Simulation summary

The (010) surface of Al4PAs3 (Cm) (7.9 Å film) was studied in LDA, where its calculated direct band gap equals 1.748 eV.
A 2D sheet of rhombohedral molybdenum disulfide (2L) was studied in HSE06@PBE, where its calculated direct band gap equals 2.359 eV.
Within HSE06@PBE, a (010) film of InAlN2 (about 12 Å thick (on the ordered crystal's own axes), with Y for the outermost In) is found to have a calculated direct band gap of 1.930 eV.
Within GGA-PBE, the (11-20) surface of Sn3CGe2 (P3m1) (4.1 Å film) is found to have a calculated direct band gap of 0.651 eV.